## amorphous SiO2 between W(110) electrodes with 1.8 more O per nm², W atom (bonded to 1 O at 2.16 Å and 8 W at 2.63 to 3.20 Å; 3.2 Å from the defect's centre; in the electrode's outer plane) at a W vacancy (in the electrode's outer plane) in a stack
DFT (r2SCAN) results
remark: one small model of the interface; the stack has a lower, rebuilt form
Bader charge of W (ground state): 0.13 e

## clean Ge(100)-p(2×2) surface with asymmetric dimers, W atom (bonded to 6 F, and to Ge of the surface) of intact adsorbed WF6, surface coverage 0.78 nm⁻²
r2SCAN on r2SCAN+rVV10 geometries results
remark: partly dissociated, with a bond stretched by over 18%; less sure, as electrons probably drifted into a level that the hole pulls down
Bader charge of W (with the core hole, counting its charge): 2.69 e
adsorbate's gain of Bader electrons with the core hole (which overstates the charge transfer): 0.77

## RuSi (Pm-3m), tungsten diffusion by exchange with a vacancy, substitutional on the Ru site, paired with V_Ru
DFT (r2SCAN) results
Bader charge of W (at the transition state): -0.09 e
magnetic moment of W (at the transition state): 0 μB
relaxation volume (at the transition state): 3.3 Å³
shortest W-Si distance (at the transition state): 2.37 Å

## OsAl (Pm-3m), W migration by the vacancy mechanism, starting from W on Os's site and a vacancy of Os, whose lowest pair has W moved to Al's site
DFT (r2SCAN) results
Bader charge of W (at the transition state): 0.59 e
magnetic moment of W (at the transition state): 0 μB
relaxation volume (at the transition state): 9.9 Å³
shortest W-Os distance (at the transition state): 2.43 Å
shortest W-Al distance (at the transition state): 2.77 Å

## uncovered (111) face of copper, W atom (bonded to 4 N) of intact adsorbed W(NtBu)2(NMe2)2, surface coverage 0.67 nm⁻²
r2SCAN on r2SCAN+rVV10 geometries results
Bader charge of W (ground state): 2.25 e
Bader charge of W (with the core hole, counting its charge): 1.85 e
adsorbate's gain of Bader electrons with the core hole (which overstates the charge transfer): 0.93

## hydroxylated m-HfO2(-111) slab with 2.3 singly coordinated and 2.3 bridge-bonded OH groups per nm² of surface, W atom (in C10H24N3W; bonded to 3 N, and to 2 O of the surface) of the adsorbed product of the step O-H* + W(NtBu)2(NMe2)2 → O-W(NtBu)2(NMe2)* + HNMe2, surface coverage 0.76 nm⁻²
r2SCAN on r2SCAN+rVV10 geometries results
remark: the product may have lower forms
Bader charge of W (ground state): 2.55 e
Bader charge of W (with the core hole, counting its charge): 2.29 e
adsorbate's gain of Bader electrons with the core hole (which overstates the charge transfer): 0.38

## an extra W atom in fluorosilicate glass (SiOF) with 7% F, charge 0, mean over cells
DFT (r2SCAN) results
remark: the glass is a bond-switching model; an electronic state is unsure
Bader charge of W (at the transition state of migration): 0.78 e
net spin moment (at the transition state of migration): 2.7 μB
distance from W to its nearest atom (at the transition state of migration): 2.06 Å
strain energy of the glass (at the transition state of migration): 6.53 eV